First-principles data

compound  case  method  calculated Eg^dir [eV]
cubic distrontium silicide  -1.6% equibiaxial strain in (001)  HSEsol  0.598
3R-molybdenum disulfide  under uniaxial strain of +1% in the [1-100] direction  LDA+SOC  1.708